NaLi2WO3F3 [R3] by HSE06 → formation enthalpy -2.62 eV per atom
Sr₂SiF₈ [C2/m] by TM → formation enthalpy -3.69 eV per atom
LaRh₂Zn₂B [P4/mmm] by AM05 → formation enthalpy -0.54 eV per atom
NbNS [P2₁/c] by LDA → formation enthalpy -1.06 eV per atom
BeHg₄Se₅ [I4̄] by r²SCAN → formation enthalpy -0.37 eV per atom
AlLaZnIn2 [I4mm] by HSE06 → formation enthalpy -0.45 eV per atom
Ta6Cd3Ag [Amm2] by SCAN+rVV10 (remark: doubtful: it includes the strain energy of another functional's geometry) → formation enthalpy 0.16 eV per atom
TlSiTe₃ [P3̄1m] by vdW-DF-cx → formation enthalpy -0.08 eV per atom
Lu₂InS [R3̄m] by optB88-vdW (remark: doubtful: it includes the strain energy of another functional's geometry) → formation enthalpy -1.22 eV per atom
WNi₃ [Pm3̄n] by r²SCAN → formation enthalpy -0.02 eV per atom
SrAgPO₄ [Cmcm] by r²SCAN+D4 → formation enthalpy -2.40 eV per atom
LiAlS2 [P63/mmc] by r²SCAN+D4 → formation enthalpy -1.28 eV per atom